DFT results

Task: estimate the HSE06 result for Ba2Zn3GaSn4 (P-4m2).
Answer: mean atomic volume 26.2 A^3/atom

Q: What does r²SCAN+rVV10 give for NbVO5 (Pmn21)?
A: The mean atomic volume is 13.0 A^3/atom.

Task: estimate the MACE-MPA-0 (machine-learned potential) result for Ac4Cu4O4SeS3 (#107).
Answer: mean atomic volume 19.1 A^3/atom

Q: What does r²SCAN+SOC give for Hf2ZrIn3 (Cmmm)?
A: The mean atomic volume is 21.5 A^3/atom.

Q: What does PBEsol give for V2CuNi5 (#65) (remark: doubtful: it relaxed to a cell whose proportions differ from the given one's by over 8%)?
A: The mean atomic volume is 10.9 A^3/atom.

Task: estimate the PBEsol result for Ta7Ag (#229).
Answer: mean atomic volume 17.4 A^3/atom

Task: estimate the MACE-MPA-0 (machine-learned potential) result for Y2Pd5Ge2 (#123).
Answer: mean atomic volume 18.1 A^3/atom

Task: estimate the PBEsol result for LaCuRhGe2 (I-4m2).
Answer: mean atomic volume 18.1 A^3/atom